When the silicon–vacancy pair in C [Fd-3m, no. 227] (charge -1, spin 1/2, about C2h symmetry, nucleus: C with 4 C at 1.54 to 1.56 Å, 2.49 Å from the atom with the most spin, mean of 4 alike) is calculated with HSE06 hybrid DFT, the isotropic ¹³C hyperfine coupling constant is 6.23 MHz, the dipolar part of the ¹³C hyperfine interaction, (A∥ − A_iso)/2 is 1.58 MHz, the spin density integrated over the atom's Voronoi cell is 0.011 electrons, the spin-up minus spin-down s occupation in the atom's PAW sphere is 0.001 electrons and the p-orbital spin population in the atom's PAW sphere is 0.008 electrons.